Calculated properties

Crystal, Case, Method, Remark, Result
"Cl-doped amorphous In-Zn-O (one Cl_O, In:Zn = 1:5)", "Fermi level at the CB minimum, reservoirs ½Cl2 and ½O2", HISS, a learned potential made the glass; not checked against measurements; some sites trap no further electrons, standard deviation of the site-dependent formation energy for the charge state q = +1 0.39 eV
"In-Ga-Zn oxide (amorphous, 1:3:6 metal atomic ratio)", "O atom (bonded to 2 Ga and 2 Zn at 1.88 to 2.13 Å), no defects, quench #6", HSE06 on r2SCAN geometries, such values missed their lab check; a learned potential made the glass, C_Q(¹⁷O) -4.22 MHz
"hydroxylated monoclinic ZrO2(-111), with 2.3 terminal OH, 2.3 bridging OH and 2.3 H2O per nm²", "recoil ejection of H2O from the surface, H2O with 1 O-Zr bond to the surface given 1.494 eV of translational energy straight out along the normal, its O starting 0.23 Å under the highest atom, single run in a 1.33 nm² cell at 0 K", r2SCAN molecular dynamics, "may be off, as the trajectory didn't conserve energy well", force pulling the H2O fragment back toward the surface at 13.3 fs 0.97 eV/Å; force pulling the H2O fragment back toward the surface at 29.8 fs 0.56 eV/Å; force pulling the H2O fragment back toward the surface at 49.3 fs 0.40 eV/Å; force pulling the H2O fragment back toward the surface at 71.8 fs 0.20 eV/Å; force pulling the H2O fragment back toward the surface at 98.8 fs 0.12 eV/Å
Al(CH3)2 on Al-terminated RuAl(100) with 16.7 O atoms per nm² preadsorbed, surface cell area 1.07 nm², r2SCAN+rVV10//rev-vdW-DF2, the same calculation in rev-vdW-DF2 missed its lab check on clean surfaces; the surface itself rearranges; the layer rearranges into a lower form than its reference; an adsorbed state may be short-lived, formation energy E_f with respect to solid aluminum and gaseous CH4 and H2 -1.90 eV
baddeleyite-type hafnium oxide, "rhodium in an interstitial position (Rh_i), charge +2, spin 1/2, about Ci symmetry, nucleus: O with 4 Hf at 2.18 to 2.28 Å, 2.61 Å from the atom with the most spin, mean of 2 alike", HSE, -, isotropic ¹⁷O HFCC -40.7 MHz; electron–nuclear dipolar coupling constant T for ¹⁷O (A∥ = A_iso + 2T) -11.7 MHz; spin density integrated over the atom's Voronoi cell 0.074 electrons; s contribution to the site's PAW-sphere spin magnetisation 0.005 electrons; spin-up minus spin-down p occupation in the atom's PAW sphere 0.059 electrons
"In-Ga-Zn oxide (amorphous, 1:4:1 metal atomic ratio)", "O atom (bonded to 2 Ga and 1 Zn; 3.97 Å from the defect) at interstitial H (charge +1; as a hydroxyl; nearest metals Ga at 2.3 Å, Zn at 2.4 Å, Zn at 2.4 Å, Ga at 2.7 Å and Ga at 3.0 Å)", HSE06 on r2SCAN geometries, "such values missed their lab check; a learned potential made the glass; the sign means little, as η is near 1", C_Q(¹⁷O) 3.65 MHz
gaseous 1-C4F8, name: octafluoro-1-butene, binary-encounter-Bethe (BEB) theory on G0W0 levels//ωB97X-D3(BJ), not checked against measurements, total ionization cross section at an incident electron energy of 12 eV 0.0656 Å²; total ionization cross section at an incident electron energy of 15 eV 0.314 Å²; total ionization cross section at an incident electron energy of 20 eV 1.70 Å²; total ionization cross section at an incident electron energy of 30 eV 6.06 Å²; total ionization cross section at an incident electron energy of 50 eV 11.4 Å²; total ionization cross section at an incident electron energy of 70 eV 13.7 Å²
an NbOI2-type monolayer of NbOBr2, "at +2% strain along the halogen-bridged axis with the other axis held, relaxed from a polar start", GGA-PBEsol, not checked against measurements, "lattice parameter along the M–O–M chain direction 3.864 Å; repeat distance along the halogen-bridged axis 7.105 Å; thickness from atomic positions (z_max − z_min) 4.14 Å; dimerization, long minus short halogen-bridged metal–metal distance 1.019 Å; 2D in-plane polarization Pin 118 pC/m; Z_eff per metal atom over its polar displacement 10.2 e"
single Nb-for-Co substitution in the top atomic plane of a ferromagnetic Co(0001) slab, -, rev-vdW-DF2, this method missed its lab check on pure metals, "formation energy of substitutional Nb on the Co site, referenced to solid Nb and ferromagnetic solid Co 0.01 eV; energy of segregation from the corresponding site 4.0 Å deep to this site (negative if favorable) -0.18 eV"
hydroxylated wz-ZnO(0001) with 5.6 bridging OH per nm², "reaction OH* + tBuOH → OtBu* + H2O (surface group's replacement), 1.08 nm² surface cell", rev-vdW-DF2//r2SCAN+rVV10, not checked against measurements; the polar slab has an unscreened field; the product isn't quite the equation's, "ΔE_rxn from the separated reactants to the separated products 0.07 eV; ΔE_rxn from the separated reactants to the adsorbed products, prior to desorption -1.15 eV; desorption energy of the gas-phase product 1.22 eV"
the reaction SiH4* → SiH3* + H* on Mo(321) precovered with 5.4 Si per nm², 1.11 nm² cell, rev-vdW-DF2, this method missed its lab check on clean surfaces' barriers; the clean surface's value is doubtful, "ΔEa,app (covered − clean), with gas-phase reference states 0.59 eV"
SiMe2(NMe2)2 adsorbed on bare GaAs(110), "coverage 0.74 per nm², intact", HSE06-D3//r2SCAN+rVV10, the same calculation in r2SCAN+rVV10 missed its lab check, "electronic adsorption energy ΔE_ads, exothermic negative -1.27 eV"